First-principles data

Crystal  Space group  System  Functional  Remark  Result
monoclinic hafnium oxide  P2_1/c  interstitial Cu atom (Cu_i), net spin 0 μB at charge +3 and 1 μB at charge +2  DD-r²SCAN  such values missed their lab check  structural relaxation energy of the q = +3 state from the atomic positions of the q = +2 state 1.04 eV; Huang–Rhys factor S for relaxation in charge state +3 from the geometry of charge state +2 21; effective phonon frequency ħΩ for charge state +3 in the +3/+2 configuration coordinate diagram 43 meV; structural relaxation energy of the q = +2 state from the atomic positions of the q = +3 state 1.15 eV; Huang–Rhys factor S for relaxation in charge state +2 from the geometry of charge state +3 24; effective phonon frequency ħΩ for charge state +2 in the +3/+2 configuration coordinate diagram 42 meV
β-silicon nitride  -  Ir replacing Si (IrSi), net spin 2 μB at charge -1 and 1 μB at charge -2  DD-r²SCAN  the spin is unsure; such values missed their lab check  structural relaxation energy of the q = -1 state from the atomic positions of the q = -2 state 0.86 eV; Huang–Rhys factor S for relaxation in charge state -1 from the geometry of charge state -2 41; effective phonon frequency ħΩ for charge state -1 in the -1/-2 configuration coordinate diagram 17 meV; structural relaxation energy of the q = -2 state from the atomic positions of the q = -1 state 0.79 eV; Huang–Rhys factor S for relaxation in charge state -2 from the geometry of charge state -1 27; effective phonon frequency ħΩ for charge state -2 in the -1/-2 configuration coordinate diagram 23 meV
corundum (alumina)  -  Pd replacing Al (PdAl), net spin 1 μB at charge 0 and 2 μB at charge -1  HISS  such values missed their lab check  structural relaxation energy of the q = 0 state from the atomic positions of the q = -1 state 1.50 eV; Huang–Rhys factor S for relaxation in charge state 0 from the geometry of charge state -1 22; effective phonon frequency ħΩ for charge state 0 in the 0/-1 configuration coordinate diagram 60 meV; structural relaxation energy of the q = -1 state from the atomic positions of the q = 0 state 1.63 eV; Huang–Rhys factor S for relaxation in charge state -1 from the geometry of charge state 0 25; effective phonon frequency ħΩ for charge state -1 in the 0/-1 configuration coordinate diagram 58 meV
4H-silicon carbide  P6_3mc  Sc replacing Si (ScSi), on the quasi-cubic site of Si, net spin 1 μB at charge 0 and 0 μB at charge -1  HISS  such values missed their lab check  structural relaxation energy of the q = 0 state from the atomic positions of the q = -1 state 0.48 eV; Huang–Rhys factor S for relaxation in charge state 0 from the geometry of charge state -1 8.0; effective phonon frequency ħΩ for charge state 0 in the 0/-1 configuration coordinate diagram 54 meV; structural relaxation energy of the q = -1 state from the atomic positions of the q = 0 state 0.53 eV; Huang–Rhys factor S for relaxation in charge state -1 from the geometry of charge state 0 8.6; effective phonon frequency ħΩ for charge state -1 in the 0/-1 configuration coordinate diagram 56 meV
Si (silicon)  -  interstitial Cu atom (Cu_i), net spin 0 μB at charge +1 and 1 μB at charge 0  HISS  depends on the cell's size; such values missed their lab check  structural relaxation energy of the q = +1 state from the atomic positions of the q = 0 state 0.01 eV; Huang–Rhys factor S for relaxation in charge state +1 from the geometry of charge state 0 0.23; effective phonon frequency ħΩ for charge state +1 in the +1/0 configuration coordinate diagram 38 meV; structural relaxation energy of the q = 0 state from the atomic positions of the q = +1 state 0.01 eV; Huang–Rhys factor S for relaxation in charge state 0 from the geometry of charge state +1 0.22; effective phonon frequency ħΩ for charge state 0 in the +1/0 configuration coordinate diagram 37 meV
GaN (gallium nitride)  -  Si replacing N (SiN), net spin 1 μB at charge +2 and 2 μB at charge +1, in a metastable form at charge +1  DD-r²SCAN  it has rearranged away from the named sites; one charge is never the lowest (negative U); the same atoms are lower as another defect; such values missed their lab check  structural relaxation energy of the q = +2 state from the atomic positions of the q = +1 state 0.69 eV; Huang–Rhys factor S for relaxation in charge state +2 from the geometry of charge state +1 27; effective phonon frequency ħΩ for charge state +2 in the +2/+1 configuration coordinate diagram 21 meV; structural relaxation energy of the q = +1 state from the atomic positions of the q = +2 state 0.85 eV; Huang–Rhys factor S for relaxation in charge state +1 from the geometry of charge state +2 30; effective phonon frequency ħΩ for charge state +1 in the +2/+1 configuration coordinate diagram 25 meV
beta-Ga2O3  C2/m  Li on Ga's site, on the Ga site with 4 O neighbours at a mean 1.84 Å, net spin 2 μB at charge 0 and 1 μB at charge -1  r²SCAN  from an extrapolated curve; such values missed their lab check  structural relaxation energy of the q = 0 state from the atomic positions of the q = -1 state 0.61 eV; Huang–Rhys factor S for relaxation in charge state 0 from the geometry of charge state -1 16
α-quartz silica  P3_221  Zr replacing Si (ZrSi), net spin 0 μB at charge 0 and 1 μB at charge -1  r²SCAN  the same atoms are lower as another defect; such values missed their lab check  structural relaxation energy of the q = 0 state from the atomic positions of the q = -1 state 1.58 eV; Huang–Rhys factor S for relaxation in charge state 0 from the geometry of charge state -1 58; effective phonon frequency ħΩ for charge state 0 in the 0/-1 configuration coordinate diagram 22 meV; effective phonon frequency ħΩ for charge state -1 in the 0/-1 configuration coordinate diagram 26 meV; emission linewidth at 0 K for hole capture by the -1 charge state 0.61 eV
InGaZnO4 (IGZO)  P2/m  vacancy–H complex (V_Zn–H_i), with its cations ordered, net spin 1 μB at charge +2 and 0 μB at charge +1  DD-r²SCAN  such values missed their lab check  structural relaxation energy of the q = +2 state from the atomic positions of the q = +1 state 0.99 eV; Huang–Rhys factor S for relaxation in charge state +2 from the geometry of charge state +1 31; effective phonon frequency ħΩ for charge state +2 in the +2/+1 configuration coordinate diagram 27 meV; structural relaxation energy of the q = +1 state from the atomic positions of the q = +2 state 1.33 eV; Huang–Rhys factor S for relaxation in charge state +1 from the geometry of charge state +2 38; effective phonon frequency ħΩ for charge state +1 in the +2/+1 configuration coordinate diagram 31 meV
bixbyite indium oxide  -  Bi replacing In (BiIn), on the In site with 6 O neighbours at a mean 2.19 Å, net spin 0 μB at charge +2 and 1 μB at charge +1, in a metastable form at charge +2  r²SCAN  from an extrapolated curve; such values missed their lab check  structural relaxation energy of the q = +1 state from the atomic positions of the q = +2 state 0.72 eV; Huang–Rhys factor S for relaxation in charge state +1 from the geometry of charge state +2 14
monoclinic zirconia  -  S replacing O (SO), on the O site with 3 Zr neighbours at a mean 2.09 Å, net spin 1 μB at charge +1 and 0 μB at charge 0  r²SCAN  it has rearranged away from the named sites; one charge is never the lowest (negative U); such values missed their lab check  structural relaxation energy of the q = +1 state from the atomic positions of the q = 0 state 0.85 eV; Huang–Rhys factor S for relaxation in charge state +1 from the geometry of charge state 0 22; effective phonon frequency ħΩ for charge state +1 in the +1/0 configuration coordinate diagram 30 meV; structural relaxation energy of the q = 0 state from the atomic positions of the q = +1 state 1.18 eV; Huang–Rhys factor S for relaxation in charge state 0 from the geometry of charge state +1 29; effective phonon frequency ħΩ for charge state 0 in the +1/0 configuration coordinate diagram 36 meV
CuAu-I ordered In0.5Ga0.5As  -  Ga monovacancy (VGa), net spin 1 μB at charge -2 and 0 μB at charge -3  HISS  such values missed their lab check  structural relaxation energy of the q = -2 state from the atomic positions of the q = -3 state 0.23 eV; Huang–Rhys factor S for relaxation in charge state -2 from the geometry of charge state -3 22; effective phonon frequency ħΩ for charge state -2 in the -2/-3 configuration coordinate diagram 10 meV; structural relaxation energy of the q = -3 state from the atomic positions of the q = -2 state 0.41 eV; Huang–Rhys factor S for relaxation in charge state -3 from the geometry of charge state -2 35; effective phonon frequency ħΩ for charge state -3 in the -2/-3 configuration coordinate diagram 11 meV
AlN (aluminum nitride)  -  Be–vacancy complex (BeAl–VAl), net spin 1 μB at charge +1 and 0 μB at charge 0, in a metastable form at charge 0  HISS  the same atoms are lower as another defect; such values missed their lab check  structural relaxation energy of the q = +1 state from the atomic positions of the q = 0 state 0.89 eV; Huang–Rhys factor S for relaxation in charge state +1 from the geometry of charge state 0 13; effective phonon frequency ħΩ for charge state +1 in the +1/0 configuration coordinate diagram 60 meV; structural relaxation energy of the q = 0 state from the atomic positions of the q = +1 state 0.93 eV; Huang–Rhys factor S for relaxation in charge state 0 from the geometry of charge state +1 13; effective phonon frequency ħΩ for charge state 0 in the +1/0 configuration coordinate diagram 64 meV
zinc blende Si0.5Ge0.5  -  interstitial vanadium atom, an ordered alloy, net spin 4 μB at charge +1 and 3 μB at charge 0, in a metastable form at charge 0  DD-r²SCAN  a lower electronic state was found; from an extrapolated curve; such values missed their lab check  structural relaxation energy of the q = 0 state from the atomic positions of the q = +1 state 0.04 eV; Huang–Rhys factor S for relaxation in charge state 0 from the geometry of charge state +1 2.3